{"compound": "CuNi2SeO6", "space_group": "P1", "method": "Boltzmann equation in the hybrid HSE06", "remark": "without scattering by spins", "ratio of largest to smallest principal lattice thermal conductivity at 300 K from the phonon Boltzmann equation at the HSE06 level": 1.32, "κL along the lowest-κ direction at 300 K (HSE06, BTE) [W m⁻¹ K⁻¹]": 6.51, "HSE06 lattice thermal conductivity κ_lat at 300 K, averaged over x, y and z [W m⁻¹ K⁻¹]": 7.57}